gaseous Mo(dmae)2, name: bis(2-dimethylaminoethoxo)molybdenum; G0W0@ωB97X-D3(BJ)//ωB97X-D3(BJ) (remark: not checked against measurements; a ground state's spin is unsure); binding energy of occupied level 25 (counted from the highest, with levels of like energy grouped): 19.0 eV; binding energy of occupied level 26 (counted from the highest, with levels of like energy grouped): 20.8 eV; binding energy of occupied level 27 (counted from the highest, with levels of like energy grouped): 20.8 eV; binding energy of occupied level 28 (counted from the highest, with levels of like energy grouped): 23.3 eV; binding energy of occupied level 29 (counted from the highest, with levels of like energy grouped): 23.4 eV; binding energy of occupied level 30 (counted from the highest, with levels of like energy grouped): 28.2 eV